ordered Si0.75Ge0.25O2 in C2, #5 by HSE06 → calculated max. energy gap near E_F 6.840 eV, calculated HOMO-LUMO energy gap ΔE_HL 6.840 eV
GaS, As substituting for S in a sheet, under +1.2% of biaxial strain in its plane, 25% As by TPSS (remark: doubtful: the moment doesn't fit the electron count, so bands are partly filled on this k-mesh) → calculated max. energy gap near E_F 1.279 eV, calculated HOMO-LUMO energy gap ΔE_HL 0.000 eV
Al2GaInO6 in P1, #1, neutral interstitial F atom (F_i), 30-atom cell by HSE06@PBE (remark: doubtful) → calculated max. energy gap near E_F 1.774 eV
4H-CSi, P substituting for C (P_C) (site 2 of 2), 1 in 16 by r²SCAN → calculated max. energy gap near E_F 1.251 eV, calculated HOMO-LUMO energy gap ΔE_HL 0.000 eV; vs lab value: undoped CSi (4H, P63mc): band gap 3.25 eV (300 K)
NbO8TaY2 in C2, #5, neutral Y vacancy (V_Y) (site 1 of 2), 24-atom cell by r²SCAN → calculated max. energy gap near E_F 2.869 eV, calculated HOMO-LUMO energy gap ΔE_HL 0.034 eV
Cd2MgSe3 in P3m1, #156, S substituting for Se (S_Se) (next to 4 Cd), 1 in 12 by PBE0@PBE → calculated max. energy gap near E_F 2.527 eV, calculated HOMO-LUMO energy gap ΔE_HL 2.527 eV
PbSnTe2 in P4/nmm, #129, neutral Pb vacancy (V_Pb), 32-atom cell by PW91 → calculated max. energy gap near E_F 0.254 eV, calculated HOMO-LUMO energy gap ΔE_HL 0.000 eV
ordered Cd0.5Zn0.5Te in P3m1, #156 by r2SCANh → calculated max. energy gap near E_F 1.730 eV, calculated HOMO-LUMO energy gap ΔE_HL 1.730 eV
Cs2CuNbSe4 in Fddd, #70, Zn substituting for Cu (Zn_Cu), 16.7% Zn by PBEsol → calculated max. energy gap near E_F 1.447 eV, calculated HOMO-LUMO energy gap ΔE_HL 0.145 eV
O4SiZn2 phase II, neutral interstitial Li atom (Li_i), 28-atom cell by HSEsol → calculated max. energy gap near E_F 4.105 eV, calculated HOMO-LUMO energy gap ΔE_HL 0.000 eV; vs lab value: undoped O4SiZn2 (willemite, R-3): band gap 5.4 eV
Bi2TiMoO8 in C2 by LDA → calculated max. energy gap near E_F 1.803 eV, calculated HOMO-LUMO energy gap ΔE_HL 1.803 eV
AsBiO6Ru2 in R3, #146 by rev-vdW-DF2 → calculated max. energy gap near E_F 0.738 eV, calculated HOMO-LUMO energy gap ΔE_HL 0.000 eV
ordered Mg0.2Cd0.8Se in Cm, #8 by PBE → calculated max. energy gap near E_F 0.732 eV, calculated HOMO-LUMO energy gap ΔE_HL 0.732 eV
ordered Hg0.5Zn0.5S in P3m1, #156, Sb substituting for S (Sb_S) (site 3 of 8), 4.17% Sb by PBE+D3 → calculated max. energy gap near E_F 0.270 eV, calculated HOMO-LUMO energy gap ΔE_HL 0.000 eV
CoCuO4Ti in Imma, #74, neutral O vacancy (V_O) (next to 2 Co, 1 Cu and 1 Ti), 28-atom cell by PBE → calculated max. energy gap near E_F 0.330 eV, calculated HOMO-LUMO energy gap ΔE_HL 0.330 eV
Hf2N2O in C2/m, #12 by PW91 → calculated max. energy gap near E_F 1.999 eV, calculated HOMO-LUMO energy gap ΔE_HL 1.999 eV